Simulation summary

[RPBE] AgIn (space group P-6m2), +1.5% uniaxial strain along [11-20]: density of states within about 0.2 eV of the Fermi energy = 0.317 states/eV per atom, avg. Fermi velocity vF = 11.10 10⁵ m/s, total energy per atom referenced to zero strain = 0.596 meV per atom, uniaxial stress σ (positive in tension) = 0.481 GPa
[PBEsol] MnCoAgSn intermetallic (space group F-43m), -0.8% [111] uniaxial strain: density of states within about 0.2 eV of the Fermi energy = 0.807 states/eV per atom, avg. Fermi velocity vF = 3.666 10⁵ m/s, spin polarization near the Fermi level = -37.86 %, maximum local spin moment = 3.436 Bohr magnetons